DFT results

| crystal | symmetry | method | shear modulus [GPa] | Young's modulus [GPa] |
|---|---|---|---|---|
| Y2MgAl | Fm-3m | DFT-r2SCAN | 40 | 96 |
| Co3Ni4ZnGa4 | P-3m1, no. 164 | DFT-r2SCAN | 57 | 154 |
| CrTiTaO6 | Cmm2, no. 35 | r2SCAN+U | 118 | 303 |
| MnSeO4 | R-3, no. 148 | r2SCAN+U+rVV10 | 28 | 72 |